Calculated properties

OFR2 predicts that SrRuHgH6 in R3m (remark: doubtful) has an effective mass of electrons of 1.99 mₑ.
DFT-PBEsol gives silver barium thallium iodide (AgBa2TlI6) in R3, no. 146 (remark: doubtful) an effective mass of electrons of 0.76 mₑ.
DFT (r2SCAN) predicts that Ga2Al2As3Bi in Cmm2, no. 35 has an effective mass of electrons of 0.06 mₑ.
DFT (LDA) predicts that thallium tin lead telluride (Tl2SnPbTe3) in Cm, no. 8 (remark: doubtful: the gap is so narrow that the bands may be inverted) has an effective mass of electrons of 0.10 mₑ.
TASK predicts that FrNa3I4 in Cmmm has an effective mass of electrons of 0.36 mₑ.
rVV10 predicts that TiSn2S3Se3 in P3m1, no. 156 (remark: doubtful: the gap is so narrow that the bands may be inverted) has an effective mass of electrons of 0.53 mₑ.
DFT-PBEsol gives yttrium aluminum indium oxide (Y3AlIn2O9) in Cc, no. 9 an effective mass of electrons of 0.41 mₑ.
DFT (r2SCAN) gives GaB3P4 in Cm, no. 8 an effective mass of electrons of 0.32 mₑ.
MS0 gives ordered Sn0.3Ge0.1Si0.6 in R3m, no. 160 an effective mass of electrons of 0.28 mₑ.
DFT (LDA) gives cesium zinc indium chloride (CsZnInCl6) in P312, no. 149 an effective mass of electrons of 0.60 mₑ.
DFT (r2SCAN) predicts that zinc cadmium aluminum selenide (ZnCd2Al2Se6) in P1, no. 1 has an effective mass of electrons of 0.18 mₑ.
rSCAN predicts that Pb2SnBr6 in R-3m has an effective mass of electrons of 0.46 mₑ.
DFT-PBEsol gives InB3N4 in Cm an effective mass of electrons of 0.37 mₑ.
WC predicts that ordered Ba0.5Sr0.5Si2 in F-43m, no. 216 has an effective mass of electrons of 0.20 mₑ.
DFT (r2SCAN) predicts that BSiAsN4 in R3, no. 146 (remark: doubtful) has an effective mass of electrons of 0.67 mₑ.
SCAN+rVV10 gives Hf2CN4 in P-3m1 an effective mass of electrons of 0.94 mₑ.